DFT results

- gaseous BH2(NEtMe), name: (ethylmethylamino)borane: CCSD(T)//ωB97X-D3(BJ) (remark: not checked against measurements) IE_ad 9.13 eV
- conversion of aqueous [Pt(H<sub>2</sub>O)<sub>4</sub>]²⁺ to [Pt(C<sub>2</sub>H<sub>3</sub>O<sub>2</sub>)(H<sub>2</sub>O)<sub>3</sub>]⁺ by uptake of C<sub>2</sub>H<sub>3</sub>O<sub>2</sub>⁻ and loss of H<sub>2</sub>O, ligand, in any protonation state: acetate: ωB97M-V/C-PCM//B3LYP-D4 with no outer waters (remark: the same calculation in ωB97M-V/SMD missed its lab check) decadic logarithm of the complexation constant at 25 °C 24.3